Calculated properties

formula & space group & functional & width of the hyperbolic frequency range [eV] & absorptive part ε$_{2}$ of the interband dielectric function averaged from 800 to 2500 nm \\
\hline
LaNi$_{2}$Zn$_{2}$ & I4/mmm & DFT-r2SCAN & 0.00 & 39 \\